Computed values

amorphous Ga-Zn oxide (Ga:Zn = 2:1), O atom (neighbours Ga at 1.83 Å (which has 4 O), Ga at 1.83 Å (3 O), Zn at 1.99 Å (4 O); 3.3 Å from the defect) at an O vacancy (charge +1; the missing O was bonded to 2 Ga and 1 Zn; nearest metals Ga at 1.8 Å, Zn at 1.9 Å, Ga at 2.2 Å, Ga at 2.7 Å and Zn at 3.3 Å)
functional: HSE06 on r²SCAN geometries
remark: a learned potential made the glass; this form is never the stable one in HSE06
s-projected atomic spin population (PAW sphere): 0.006 electrons
p-orbital spin population in the atom's PAW sphere: 0.055 electrons

amorphous indium gallium oxide with an atomic In:Ga ratio of 1:2, Ga atom (neighbours O at 1.81, 1.88 and 2.11 Å; H at 1.63 Å; nearest metal Ga at 2.63 Å; 1.62 Å from the defect) at an O vacancy holding one H (charge 0; as H on metal; the missing O was bonded to 3 Ga; nearest metals Ga at 1.6 Å, Ga at 1.9 Å, Ga at 2.3 Å, In at 3.3 Å and In at 3.7 Å)
functional: r²SCAN
remark: a learned potential made the glass; it may ionize in a larger cell; this form is never the stable one in HSE06
s-projected atomic spin population (PAW sphere): 0.013 electrons
p-orbital spin population in the atom's PAW sphere: 0.036 electrons
spin-up minus spin-down d occupation in the atom's PAW sphere: 0.017 electrons